Simulation summary

Task: estimate the PBEsol+DMFT result for FeGe2SeTe2 (Immm) (remark: not the ground state).
Answer: largest lasting moment of a d shell in the paramagnet 3.873 μB and largest instantaneous moment of a d shell 3.905 μB

Q: What does PBEsol+DMFT give for CoMo (Pm-3m, no. 221) (on the lattice of TiCo)?
A: The largest lasting moment of a d shell in the paramagnet is 0.972 μB, the largest instantaneous moment of a d shell is 1.825 μB and the mass enhancement of the quasiparticles is 2.280.

Q: What does PBEsol+DMFT give for chromium monoarsenide (I41md, no. 109)?
A: The largest lasting moment of a d shell in the paramagnet is 2.941 μB and the largest instantaneous moment of a d shell is 3.324 μB.

Q: What does PBEsol+DMFT give for H4PdO2I2 (Pmna) (at 2.5 GPa)?
A: The largest lasting moment of a d shell in the paramagnet is 0.035 μB and the largest instantaneous moment of a d shell is 0.822 μB.